r²SCAN on HSE06 geometries gives Hf-site Ru in monoclinic hafnia (charge 0, spin 1, about C1 symmetry, nucleus: O with 1 Ru at 1.98 Å and 2 Hf at 2.12 to 2.17 Å, 1.98 Å from the atom with the most spin) a CQ(¹⁷O) of -4.59 MHz and a Voronoi spin population of the atom of 0.108 electrons. r²SCAN on HSE06 geometries gives Si-site Zr neighboring the Si vacancy in low quartz (silicon dioxide) (charge -1, spin 1/2, about C1 symmetry, nucleus: O with 1 O at 1.32 Å and 1 Si at 1.71 Å, 1.32 Å from the atom with the most spin) a CQ(¹⁷O) of -13.6 MHz and a Voronoi spin population of the atom of 0.303 electrons. r²SCAN on HSE06 geometries gives Ga-site Al neighboring the Ga vacancy in monoclinic IGZO (P2/m) (Ga and Zn ordered in rows, charge -2, spin 1/2, about Cs symmetry, nucleus: O with 1 Al at 1.81 Å and 2 Zn at 1.90 Å, 2.57 Å from the atom with the most spin) a CQ(¹⁷O) of 3.13 MHz and a Voronoi spin population of the atom of 0.205 electrons. r²SCAN on HSE06 geometries gives interstitial Al in α-aluminum oxide (R-3c) (charge +2, spin 1/2, about C3 symmetry, nucleus: O with 4 Al at 1.77 to 2.11 Å, 1.77 Å from the atom with the most spin, mean of 3 alike) (remark: this charge is never the stable one) a CQ(¹⁷O) of 2.70 MHz and a Voronoi spin population of the atom of 0.012 electrons. r²SCAN on HSE06 geometries predicts that O-site N in wurtzite zinc(II) oxide (P6_3mc) (charge 0, spin 1/2, about Cs symmetry, nucleus: O with 4 Zn at 1.97 to 1.99 Å, 3.16 Å from the atom with the most spin, mean of 2 alike) (remark: its structure isn't quite that of the measured centre) has a CQ(¹⁷O) of -0.31 MHz and a Voronoi spin population of the atom of 0.031 electrons.